DFT results

* InNiGe (space group F-43m), neutral Ge_In, 24-atom cell, from the pure elements: r²SCAN formation energy 0.0 eV
* Sc4CN (space group P2/m), neutral v_C, 24-atom cell, from the pure elements: SevenNet-l3i5 (machine-learned potential) formation energy 1.4 eV
* AgCu4AuSn2 (space group Amm2), neutral Cu-on-Au antisite, 32-atom cell, from the pure elements: r²SCAN formation energy 0.2 eV
* HfTa3Si2 (space group Fmm2), neutral C_i, 36-atom cell, from the pure elements: HSE06 (remark: doubtful: it includes the strain energy of another functional's geometry) formation energy 1.3 eV
* Al4Hf2ZrC6 (space group R3m), neutral v_C (site 1 of 6), 52-atom cell, from the pure elements: PET-OMAD-S (machine-learned potential) formation energy 1.8 eV
* Zr2PdNiCu2Ga2 (space group P-4m2), neutral v_Zr, 32-atom cell, from the pure elements: PBEsol formation energy 0.9 eV
* Pd8AuSn6 (space group R-3), neutral Pd interstitial, 30-atom cell, from the pure elements: PBEsol formation energy -0.9 eV
* AgCN4H4 (space group P-1), neutral v_H (site 3 of 4), 40-atom cell, from the pure elements: HSE06+D3(BJ) (remark: doubtful: it includes the strain energy of another functional's geometry) formation energy 2.0 eV